Calculated properties

1. amorphous In-Ga oxide (In:Ga = 1:5), O atom (bonded to 1 In and 2 Ga; 2.80 Å from the defect) at interstitial H (charge +1; as a hydroxyl; nearest metals Ga at 2.3 Å, Ga at 2.5 Å, Ga at 2.6 Å, Ga at 2.7 Å and Ga at 2.9 Å): HSE06 on r2SCAN geometries (remark: such values missed their lab check; a learned potential made the glass) ¹⁷O quadrupole coupling constant (C_Q) 4.73 MHz
2. amorphous multicomponent oxide with In, Ga and Zn cations in a mole ratio of 4:1:1, O atom (bonded to 4 In; 2.98 Å from the defect) at an O vacancy (charge 0; the missing O was bonded to 4 In; nearest metals In at 1.8 Å, In at 2.0 Å, In at 2.4 Å, In at 2.7 Å and In at 3.6 Å): LAK on r2SCAN geometries (remark: such values missed their lab check; a learned potential made the glass; it may ionize in a larger cell) ¹⁷O quadrupole coupling constant (C_Q) -1.76 MHz
3. amorphous multicomponent oxide with In, Ga and Zn cations in a mole ratio of 1:4:1, O atom (bonded to 2 Ga and 1 Zn; 2.50 Å from the defect) at interstitial H (charge +1; as a hydroxyl; nearest metals Ga at 2.3 Å, In at 2.8 Å, Ga at 3.0 Å, Zn at 3.1 Å and Ga at 3.2 Å): r²SCAN (remark: such values missed their lab check; a learned potential made the glass; includes a lasting rearrangement of the glass) ¹⁷O quadrupole coupling constant (C_Q) 5.96 MHz, quadrupolar asymmetry 0.62
4. amorphous Ga2O3, O atom (bonded to 3 Ga at 1.82 to 1.91 Å), defect-free, quenched sample 6: HSE06 on r2SCAN geometries (remark: such values missed their lab check; a learned potential made the glass) ¹⁷O quadrupole coupling constant (C_Q) 5.63 MHz
5. amorphous In-Ga oxide (In:Ga = 2:1), O atom (bonded to 1 In and 2 Ga; 2.67 Å from the defect) at interstitial H (charge +1; as a hydroxyl; nearest metals In at 2.3 Å, In at 2.6 Å, In at 2.7 Å, In at 2.7 Å and Ga at 3.0 Å): HSE06 on r2SCAN geometries (remark: such values missed their lab check; a learned potential made the glass) ¹⁷O quadrupole coupling constant (C_Q) 5.90 MHz
6. amorphous In-Ga-Zn oxide (In:Ga:Zn = 5:1:6), O atom (bonded to 4 In; 2.89 Å from the defect) at an O vacancy holding one H (charge +1; as H on metal; the missing O was bonded to 2 In and 2 Zn; nearest metals Zn at 1.7 Å, In at 2.0 Å, In at 2.6 Å, Zn at 2.8 Å and Zn at 3.0 Å): HSE06 on r2SCAN geometries (remark: such values missed their lab check; a learned potential made the glass; the sign means little, as η is near 1) ¹⁷O quadrupole coupling constant (C_Q) 3.62 MHz
7. amorphous In-Zn oxide (In:Zn = 1:1), O atom (bonded to 1 In and 3 Zn; 3.55 Å from the defect) at interstitial H (charge -1; as H on metal; nearest metals In at 1.8 Å, In at 1.9 Å, Zn at 2.9 Å, Zn at 3.0 Å and Zn at 3.2 Å): r²SCAN (remark: such values missed their lab check; a learned potential made the glass; usually not the lowest form at this charge) ¹⁷O quadrupole coupling constant (C_Q) 2.91 MHz, quadrupolar asymmetry 0.70
8. amorphous gallium-zinc oxide (2:1 Ga:Zn), O atom (bonded to 2 Ga and 1 Zn; 3.09 Å from the defect) at an O vacancy (charge +2; the missing O was bonded to 2 Ga and 2 Zn; nearest metals Ga at 2.1 Å, Zn at 2.2 Å, Ga at 2.4 Å, Ga at 3.5 Å and Zn at 3.5 Å): r²SCAN (remark: such values missed their lab check; a learned potential made the glass; includes a lasting rearrangement of the glass; the sign means little, as η is near 1) ¹⁷O quadrupole coupling constant (C_Q) -4.75 MHz, quadrupolar asymmetry 0.95
9. amorphous indium-zinc oxide (1:3 In:Zn), O atom (bonded to 1 In and 3 Zn; 3.42 Å from the defect) at an O vacancy (charge +2; the missing O was bonded to 2 In and 1 Zn; nearest metals In at 2.4 Å, In at 2.4 Å, Zn at 2.7 Å, Zn at 3.0 Å and Zn at 3.4 Å): r²SCAN (remark: such values missed their lab check; a learned potential made the glass) ¹⁷O quadrupole coupling constant (C_Q) 2.56 MHz, quadrupolar asymmetry 0.28
10. amorphous indium-zinc oxide (2:1 In:Zn), O atom (bonded to 1 In and 3 Zn; to 1 In and 2 Zn without the defect; 3.21 Å from the defect) at two interstitial H from a split H2 (charge 0; as one H on metal and a hydroxyl; the metals nearest to either H are Zn at 1.6 Å, Zn at 1.7 Å, In at 2.6 Å, Zn at 2.6 Å and In at 2.6 Å): LAK on r2SCAN geometries (remark: such values missed their lab check; a learned potential made the glass; the sign means little, as η is near 1) ¹⁷O quadrupole coupling constant (C_Q) 1.89 MHz
11. amorphous Ga-Zn oxide (Ga:Zn = 1:2), O atom (bonded to 4 Zn; 3.35 Å from the defect) at an O vacancy holding one H (charge +1; as H on metal; the missing O was bonded to 3 Ga; nearest metals Ga at 1.8 Å, Ga at 1.9 Å, Ga at 2.5 Å, Zn at 3.4 Å and Zn at 3.6 Å): HSE06 on r2SCAN geometries (remark: such values missed their lab check; a learned potential made the glass; includes a lasting rearrangement of the glass; the sign means little, as η is near 1) ¹⁷O quadrupole coupling constant (C_Q) -1.95 MHz
12. amorphous gallium-zinc oxide (5:1 Ga:Zn), O atom (bonded to 2 Ga and 1 Zn; 3.19 Å from the defect) at interstitial H (charge -1; as H on metal; nearest metals Ga at 1.7 Å, Ga at 1.8 Å, Ga at 2.8 Å, Ga at 3.0 Å and Ga at 3.6 Å): LAK on r2SCAN geometries (remark: such values missed their lab check; a learned potential made the glass; usually not the lowest form at this charge; includes a lasting rearrangement of the glass) ¹⁷O quadrupole coupling constant (C_Q) 4.80 MHz
13. amorphous indium-gallium oxide (1:2 In:Ga), O atom (bonded to 1 In and 2 Ga at 1.83 to 2.07 Å), defect-free, quenched sample 7: HSE06 on r2SCAN geometries (remark: such values missed their lab check; a learned potential made the glass) ¹⁷O quadrupole coupling constant (C_Q) 6.16 MHz
14. amorphous multicomponent oxide with In, Ga and Zn cations in a mole ratio of 3:2:1, O atom (bonded to 2 In and 1 Ga; 3.07 Å from the defect) at an O vacancy (charge +2; the missing O was bonded to 3 In and 1 Zn; nearest metals In at 2.3 Å, In at 2.3 Å, Zn at 2.5 Å, In at 2.5 Å and Ga at 3.4 Å): HSE06 on r2SCAN geometries (remark: such values missed their lab check; a learned potential made the glass; includes a lasting rearrangement of the glass) ¹⁷O quadrupole coupling constant (C_Q) 5.34 MHz
15. amorphous multicomponent oxide with In, Ga and Zn cations in a mole ratio of 2:1:3, O atom (bonded to 1 In, 1 Ga and 1 Zn; to 2 In, 1 Ga and 1 Zn without the defect; 3.67 Å from the defect) at an O vacancy (charge +2; the missing O was bonded to 3 In and 1 Zn; nearest metals Zn at 2.1 Å, In at 2.2 Å, In at 2.4 Å, In at 2.6 Å and In at 3.5 Å): LAK on r2SCAN geometries (remark: such values missed their lab check; a learned potential made the glass; includes a lasting rearrangement of the glass) ¹⁷O quadrupole coupling constant (C_Q) 4.64 MHz
16. amorphous multicomponent oxide with In, Ga and Zn cations in a mole ratio of 2:1:2, O atom (bonded to 3 In and 1 Zn; 2.97 Å from the defect) at interstitial H (charge -1; as a hydroxyl; nearest metals In at 2.7 Å, Zn at 2.7 Å, Zn at 2.7 Å, Ga at 2.9 Å and Zn at 3.0 Å): r²SCAN (remark: such values missed their lab check; a learned potential made the glass; metals trap two of the electrons, and in HSE06 such forms are almost never as stable as charge +1; includes a lasting rearrangement of the glass) ¹⁷O quadrupole coupling constant (C_Q) 4.32 MHz, quadrupolar asymmetry 0.34
17. amorphous multicomponent oxide with In, Ga and Zn cations in a mole ratio of 2:3:1, O atom (bonded to 3 In and 1 Ga; 2.72 Å from the defect) at interstitial H (charge +1; as a hydroxyl; nearest metals Ga at 2.5 Å, Zn at 2.6 Å, Zn at 2.8 Å, In at 2.9 Å and In at 2.9 Å): HSE06 on r2SCAN geometries (remark: such values missed their lab check; a learned potential made the glass) ¹⁷O quadrupole coupling constant (C_Q) 0.74 MHz
18. amorphous indium-gallium oxide (1:1 In:Ga), O atom (bonded to 2 In and 1 Ga; 3.18 Å from the defect) at an O vacancy holding two H (charge 0; as two H on metals; the missing O was bonded to 2 In and 1 Ga; nearest metals Ga at 1.7 Å, In at 2.2 Å, In at 2.2 Å, In at 3.6 Å and Ga at 3.7 Å): LAK on r2SCAN geometries (remark: such values missed their lab check; a learned potential made the glass) ¹⁷O quadrupole coupling constant (C_Q) 3.53 MHz
19. amorphous indium-gallium oxide (3:1 In:Ga), O atom (bonded to 4 In; 3.59 Å from the defect) at an O vacancy holding two H (charge +2; as one H on metal and a hydroxyl; the missing O was bonded to 3 In and 1 Ga; nearest metals Ga at 2.0 Å, In at 2.1 Å, In at 2.2 Å, In at 2.4 Å and In at 3.6 Å): LAK on r2SCAN geometries (remark: such values missed their lab check; a learned potential made the glass; the sign means little, as η is near 1) ¹⁷O quadrupole coupling constant (C_Q) 2.44 MHz
20. amorphous In-Zn oxide (In:Zn = 1:2), O atom (bonded to 2 In and 2 Zn; 3.19 Å from the defect) at interstitial H (charge -1; as H on metal; nearest metals Zn at 1.7 Å, Zn at 1.8 Å, In at 2.9 Å, Zn at 3.0 Å and Zn at 3.2 Å): HSE06 on r2SCAN geometries (remark: such values missed their lab check; a learned potential made the glass; usually not the lowest form at this charge) ¹⁷O quadrupole coupling constant (C_Q) -2.67 MHz
21. amorphous gallium-zinc oxide (1:5 Ga:Zn), O atom (bonded to 4 Zn at 1.85 to 2.06 Å), defect-free, quenched sample 3: r²SCAN (remark: such values missed their lab check; a learned potential made the glass) ¹⁷O quadrupole coupling constant (C_Q) 1.93 MHz, quadrupolar asymmetry 0.32
22. amorphous multicomponent oxide with In, Ga and Zn cations in a mole ratio of 1:2:1, O atom (bonded to 1 In and 2 Ga; 3.14 Å from the defect) at interstitial H (charge +1; as a hydroxyl; nearest metals Ga at 2.4 Å, Zn at 2.6 Å, Ga at 2.7 Å, Ga at 3.3 Å and In at 3.4 Å): r²SCAN (remark: such values missed their lab check; a learned potential made the glass; the sign means little, as η is near 1) ¹⁷O quadrupole coupling constant (C_Q) -3.74 MHz, quadrupolar asymmetry 0.95
23. amorphous In2O3, O atom (bonded to 4 In; 3.11 Å from the defect) at an O vacancy (charge +2; the missing O was bonded to 3 In; nearest metals In at 2.1 Å, In at 2.2 Å, In at 2.5 Å, In at 3.4 Å and In at 3.8 Å): LAK on r2SCAN geometries (remark: such values missed their lab check; a learned potential made the glass) ¹⁷O quadrupole coupling constant (C_Q) 1.33 MHz
24. amorphous indium-zinc oxide (5:1 In:Zn), O atom (bonded to 3 In and 1 Zn; 3.65 Å from the defect) at interstitial H (charge -1; as a hydroxyl; nearest metals In at 2.4 Å, In at 2.7 Å, In at 2.8 Å, In at 2.8 Å and Zn at 3.2 Å): LAK on r2SCAN geometries (remark: such values missed their lab check; a learned potential made the glass; it may ionize in a larger cell; metals trap two of the electrons, and in HSE06 such forms are almost never as stable as charge +1; includes a lasting rearrangement of the glass) ¹⁷O quadrupole coupling constant (C_Q) 1.45 MHz